First-principles data

compound & system & method & remark & ¹¹⁵In quadrupolar coupling constant C_Q [MHz] & quadrupole asymmetry parameter η \\
\hline
amorphous InGaZnO4 & In atom (bonded to 5 O; to 6 O without the defect; 2.42 Å from the defect) at an O vacancy holding two H (charge 0; as two H on metals; the missing O was bonded to 3 In and 1 Zn; nearest metals In at 2.1 Å, In at 2.3 Å, Zn at 2.3 Å, In at 2.4 Å and Zn at 2.9 Å) & r2SCAN & such values missed their lab check, which had only other elements; a learned potential made the glass; includes a lasting rearrangement of the glass & -163 & 0.58 \\